compound	symmetry	system	functional	3D percolation barrier for vacancy-mediated Mg migration [eV]
spinel MgGa2O4	Fd-3m	ion: Mg, by: vacancy, directions: 3	r2SCAN (on a learned potential's structures, which DFT didn't relax again where its forces were small, with any size correction from that potential's own relaxations)	0.48